First-principles data

r2SCAN meta-GGA run on ordered FeSe0.5Te0.5 in C222, no. 21 (remark: doubtful: it includes the strain energy of another functional's geometry) finished: ΔEf = -0.01 eV atom⁻¹
PBEsol+D3(BJ) run on As3N5 in Imm2, no. 44, -1.2% (100) biaxial strain finished: hole effective mass (harmonic mean over directions) = 1.338 m₀
WC run on TaNbC2 in P-6m2, +1.5% biaxial strain in the (0001) plane finished: DOS within ~0.2 eV of EF = 0.854 states/eV per atom, elastic strain energy = 9.135 meV atom⁻¹, average of the two in-plane principal stresses (tension taken as positive) = 8.946 GPa
GFN1-xTB (tight binding) run on 2H-Si0.5Ge0.5 finished: G_Hill = 38.13 GPa, VRH Young's modulus = 97.92 GPa, elastic stiffness constant C11 = 133.2 GPa, elastic stiffness constant C12 = 52.18 GPa, elastic stiffness constant C13 = 39.79 GPa, elastic stiffness constant C33 = 150.8 GPa